TiGa3AlO8 (space group No. 8), 5 GPa by DD-PBE0+SOC → computed smallest direct gap 5.212 eV
HfAgGa (space group Amm2) by DFT-r2SCAN → density 11.06 g/cm³, mean distance to the nearest neighbour 2.723 Å, lattice constant a 3.087 Å, lattice constant b 4.474 Å, lattice constant c 7.742 Å, mean distance from the Hf site to its 14 nearest neighbours 3.019 Å